DFT-r2SCAN gives CoGe4Pt3 (space group Pm) a mean distance from the Co site to its 10 nearest neighbours of 2.637 Å.
DFT-PBEsol predicts that Al5Co2Cu4In3 (space group C2) has a mean distance from the Co site to its 10 nearest neighbours of 2.584 Å.